When luzonite Ga0.75Al0.25As is calculated with r2SCAN+rVV10, the incompressibility is 76 GPa.

When LaBiAl2O6 in Imm2 is calculated with DFT-r2SCAN, the formation energy from the elements is -2.93 eV atom⁻¹.

We ran r2SCAN, for the best-conducting or the mean polarisation on Sc3NbO in Pm-3m (remark: above a zero of ε1 at 1.34 eV that is too damped to count) and found that its lowest plasmon energy for the most conductive or the average polarisation is 8.60 eV.

We ran DFT-HSE06 on rhombohedral caesium lead fluoride and found that its HSE06 maximum zone-center phonon frequency without the non-analytical term correction is 402 1/cm, its HSE06 integrated intensity of the strongest infrared band is 772 km/mol per formula unit, its total IR intensity per unit volume (HSE06) is 13.49 km/mol per Å³, its strongest IR line intensity normalized to the sum of all IR intensities, calculated with HSE06 is 50 % and its frequency ω of the mode with the highest IR intensity at the HSE06 level is 150 1/cm.

We ran r2SCAN+U on SnV3O8 in P1 and found that its incompressibility is 207 GPa.

When Zr2WSi2 in P4/mbm is calculated with DFT-r2SCAN, the formation energy from the elements is -0.77 eV atom⁻¹.

When Ba2La3Ti3NbO15 in P3c1 is calculated with G0W0@r2SCAN, with spin-orbit coupling where it matters, at 300 K, the G0W0 electron density-of-states effective mass is 3.37 m₀.

We ran DFT-HSE06 on CaAl2SnAs4 in I-42m and found that its calculated minimum direct energy gap is 1.72 eV.

We ran DFT-r2SCAN on Y3Ni6Ga2 in Im-3m and found that its magnetic moment is 0.00 Bohr magnetons per atom.

When CrTiTe4 in C2/m is calculated with DFT-r2SCAN, the middle principal plasma frequency normalised by the highest is 0.86, the solar-weighted absorptance of a planar surface is 57 %, the visible light transmission (VLT) at 10 nm film thickness is 41 %, the −Re(ε)/Im(ε) at a wavelength of 633 nm is 0.00, the reflectance (633 nm) is 42 % and the ΔR between polarizations at 633 nm is 14 points.

We ran Boltzmann equation in the hybrid HSE06 on hexagonal strontium monoaluminate in P63 (temperature: 300) and found that its orientationally averaged κph at T = 300 K from the BTE with HSE06 force constants is 1.68 W/mK, its lowest directional lattice thermal conductivity at 300 K from the Boltzmann transport equation with HSE06 is 1.47 W/mK, its ratio of κL along the most conductive direction to that along the least conductive at 300 K (Boltzmann transport, HSE06) is 1.43, its average phonon broadening relative to mode frequency at 300 K from the BTE with the HSE06 hybrid functional is 3.24 % and its proportion of lattice thermal conductivity due to interband phonon tunnelling at 300 K (Boltzmann transport, HSE06) is 46.85 %.

We ran DFT-HSE06 on SrBi2O6 in P-31m and found that its electron complexity factor (HSE06) is 1, its effective mass m* of electrons along the axis of smallest mass from the HSE06 hybrid functional is 0.38 m₀, its effective mass m* of electrons along the axis of largest mass from the HSE06 hybrid functional is 0.55 m₀, its min[E_CB2(k) − E_CB1(k)] for k near the CBM (HSE06) is 2.43 eV, its assured n-type complexity factor calculated with the HSE06 hybrid functional is 1 and its assured conduction-band density of states effective mass at the HSE06 level is 0.42 m₀.